DFT results

| compound | space group | system | functional | result |
|---|---|---|---|---|
| zinc silicate-III | - | (010)-plane biaxial strain: -1% | PET-OMat-S (machine-learned potential) | energy relative to the unstrained cell 1.100 meV/atom; mean in-plane stress, positive in tension -1.309 GPa |
| In₄Te₃ (tetraindium tritelluride) | R3̄m | - | r2SCAN | lowest optical phonon at the zone centre (negative if imaginary) 45.55 cm⁻¹ |